Computed values

one-layer-thick CuInP₂S₆ sheet with a CuInP₂S₆-type crystal structure, at +1% biaxial strain, in a form with the mobile ion in the middle plane, moved towards the phosphorus, on the polar form's lattice; PBEsol (remark: not checked against measurements); energy relative to the polar form: 249.33 meV per 10-atom cell